Simulation summary

When hexagonal Ti5Ga4 [P6_3/mcm] (under uniaxial strain of +3% in the [0001] direction, other dimensions fixed) is calculated with MACE-MPA-0 (machine-learned potential), the E_strained − E_unstrained is 9.105 meV per atom and the σ (uniaxial, tension positive) is 5.842 GPa. When In3GaPAs3 [Pm] (+2.4% biaxial strain in the (100) plane) is calculated with PET-MAD-S 1.6+D3(BJ) (machine-learned potential), the E_strained − E_unstrained is 7.232 meV per atom and the mean in-plane stress σ∥ (positive = tensile) is 1.839 GPa. We ran CHGNet 0.3.0 (machine-learned potential) on rhombohedral MnFe2Si [R-3m] (-3% (11-20) biaxial strain, out-of-plane dimension fixed) and found that its E_strained − E_unstrained is 28.34 meV per atom and its mean in-plane stress σ∥ (positive = tensile) is -14.54 GPa. We ran RPBE on tetragonal In2PAs [P-4m2] (shear strain of +2.4% between the [110] and [001] directions) and found that its E_strained − E_unstrained is 1.772 meV per atom and its shear component of the stress tensor is 0.826 GPa. We ran PBE on LiZrNbAg [Pmm2] (+1% biaxial strain in the (100) plane) (remark: doubtful) and found that its E_strained − E_unstrained is 1.671 meV per atom. When monoclinic SnSi2O6 [C2] (under biaxial strain of -0.8% in the (001) plane) is calculated with PBE, the E_strained − E_unstrained is 0.496 meV per atom and the mean in-plane stress σ∥ (positive = tensile) is -0.477 GPa. We ran MACE-MPA-0 (machine-learned potential) on monoclinic Ti2IrPdSi4 [Pm] (under biaxial strain of -3% in the (001) plane) and found that its E_strained − E_unstrained is 13.46 meV per atom and its mean in-plane stress σ∥ (positive = tensile) is -4.975 GPa. We ran MACE-MPA-0 (machine-learned potential) on a sheet of LaBr2 (+2% biaxial strain in its plane) and found that its E_strained − E_unstrained is 3.989 meV per atom and its average in-plane stress (tensile positive) is 0.637 N/m. When AlTaO4 [Cmc21] (-0.75% biaxial strain in the (001) plane) is calculated with PET-OMat-S (machine-learned potential), the E_strained − E_unstrained is 1.165 meV per atom and the mean in-plane stress σ∥ (positive = tensile) is -2.132 GPa. We ran PBE+D4 on wurtzite CuCl (under uniaxial strain of -3% in the [11-20] direction, other dimensions fixed) and found that its E_strained − E_unstrained is 3.750 meV per atom and its σ (uniaxial, tension positive) is -1.917 GPa. We ran PBEsol on tetragonal In8PAs7 [I-42m] (under biaxial strain of +1.5% in the (110) plane) and found that its E_strained − E_unstrained is 3.816 meV per atom and its mean in-plane stress σ∥ (positive = tensile) is 1.574 GPa. We ran MACE-MPA-0 (machine-learned potential) on cubic Sc6InSnC2 [Fm-3m] (uniaxial strain ∥ [110]: +2%) and found that its E_strained − E_unstrained is 4.457 meV per atom and its σ (uniaxial, tension positive) is 3.774 GPa. We ran GFN1-xTB (tight binding) on fluorite-type CoSi2 (under biaxial strain of -1.5% in the (001) plane) and found that its E_strained − E_unstrained is 2.967 meV per atom and its mean in-plane stress σ∥ (positive = tensile) is -2.232 GPa. We ran PET-MAD-S 1.6+D3(BJ) (machine-learned potential) on trigonal PtS2 [P-3m1] (uniaxial strain ∥ [1-100]: -1.6%) (remark: doubtful: it relaxed to a cell whose proportions differ from the given one's by over 8%) and found that its E_strained − E_unstrained is 1.791 meV per atom and its σ (uniaxial, tension positive) is -1.948 GPa. When a sheet of Al2SeS (+3% biaxial strain in its plane) is calculated with PBEsol, the E_strained − E_unstrained is 15.14 meV per atom and the average in-plane stress (tensile positive) is 2.689 N/m. When wurtzite GaN [P63mc] (+1% biaxial strain in the (0001) plane) is calculated with PET-OMAD-S (machine-learned potential), the E_strained − E_unstrained is 2.910 meV per atom and the mean in-plane stress σ∥ (positive = tensile) is 3.990 GPa. We ran SevenNet-l3i5 (machine-learned potential) on rhombohedral SnSi11 [R3] (under biaxial strain of +1.5% in the (0001) plane) and found that its E_strained − E_unstrained is 4.807 meV per atom and its mean in-plane stress σ∥ (positive = tensile) is 2.350 GPa. When hexagonal CoCu [P-6m2] (uniaxial strain ∥ [11-20]: +2%) is calculated with CHGNet 0.3.0 (machine-learned potential), the E_strained − E_unstrained is 1.215 meV per atom and the σ (uniaxial, tension positive) is 1.776 GPa. We ran PBE on wurtzite GaAs (under biaxial strain of -3% in the (0001) plane) and found that its E_strained − E_unstrained is 22.02 meV per atom and its mean in-plane stress σ∥ (positive = tensile) is -5.097 GPa. When monoclinic Ge2Sb2Se5 [Cm] (+1.6% (010) biaxial strain, out-of-plane dimension fixed) is calculated with MACE-MPA-0 (machine-learned potential), the E_strained − E_unstrained is 10.25 meV per atom and the mean in-plane stress σ∥ (positive = tensile) is 0.934 GPa. When NaHSeO4 [P21/c] (+2.4% uniaxial strain along [001], other dimensions held) is calculated with SevenNet-0+D3(BJ) (machine-learned potential), the E_strained − E_unstrained is 0.938 meV per atom and the σ (uniaxial, tension positive) is 0.937 GPa. We ran MEAM (force field) on L12-ordered Fe3Pt (under biaxial strain of -1.2% in the (001) plane) and found that its E_strained − E_unstrained is 1.768 meV per atom and its mean in-plane stress σ∥ (positive = tensile) is -1.967 GPa. When epsilon-FeSi [P213] (+1.6% uniaxial strain along [111]) is calculated with r2SCAN, the E_strained − E_unstrained is 3.502 meV per atom and the σ (uniaxial, tension positive) is 6.617 GPa. We ran vdW-DF on rhombohedral MgBi2TiO6 [R-3] (under biaxial strain of +1.5% in the (0001) plane) and found that its E_strained − E_unstrained is 4.550 meV per atom and its mean in-plane stress σ∥ (positive = tensile) is 3.604 GPa.